PET-OMat-S (machine-learned potential) run on Ce₃FeSn (No. 221) (remark: without LO-TO splitting) finished: highest zone-center phonon = 135 cm-1
rev-vdW-DF2 run on Hf₃SnSe₇Te (No. 156), (0001) plane strained biaxially by +2.4% (remark: doubtful: the average over energy may be far from the value at the Fermi level itself, and can even change the other way) finished: density of states within about 0.4 eV of the Fermi level = 0.193 states/eV per atom
r2SCAN run on CaCo₃V₄O₁₂ (No. 204) finished: volume = 10 Å³/atom
r2SCAN run on Sc5Ta4S (I4/mmm) finished: shear modulus (Hill average) = 52.71 GPa, Young's modulus (Hill average) = 132.9 GPa, elastic constant C11 = 161.7 GPa, elastic constant C12 = 75.96 GPa, elastic constant C13 = 59.72 GPa, elastic constant C33 = 129.1 GPa
rVV10 run on C₇H₅P (No. 7) finished: formation energy = 0.1 eV/atom
PBEsol run on B2 rhodium aluminide (No. 221), +2% (110) biaxial strain, out-of-plane dimension fixed finished: density of states within about 0.2 eV of the Fermi level = 0.351 states/eV per atom, mean Fermi velocity = 4.887 10⁵ m/s, energy relative to the unstrained cell = 14.70 meV/atom, mean in-plane stress, positive in tension = 8.630 GPa
LDA run on Pt₅SSe₈Te (No. 156) (remark: doubtful: it includes the strain energy of another functional's geometry) finished: formation energy = -0.4 eV/atom
HSE06+D3 run on YGaO₃ (No. 99) finished: calculated smallest direct gap = 5.215 eV
rVV10 run on AsTe2 (R-3m) finished: formation energy = 0.1 eV/atom
r2SCAN run on Mg₃Y₄Ga (No. 123), (001) plane strained biaxially by +4.5% finished: volume = 27 Å³/atom
LDA run on Sr2TiPbO6 (R3), on the lattice of Sr2ZrPbO6 finished: calculated band gap = 1.6 eV
PBEsol run on Ir₂Co₇Ni (No. 156), pressurized to 20 GPa finished: magnetic moment = 1.1 μB/atom